Simulation summary

1. MgSiO3 (space group Ibam), +2.25% shear strain between [001] and [010]: r2SCAN meta-GGA ΔE vs. the undeformed cell 1.090 meV per atom, stress in shear 1.115 GPa
2. IrPt7 (space group Fm-3m): DFT (PBEsol) heat of formation 0.04 eV per atom
3. KHI2 (space group I4/mcm): vdW-DF3-opt1 (remark: without LO-TO splitting) top zone-centre optical mode 846 cm⁻¹
4. Al2B3N5 (space group Imm2): DFT (PBEsol) shear sound speed (polycrystalline) 7.537 km/s, Debye temperature from elastic constants 1265 K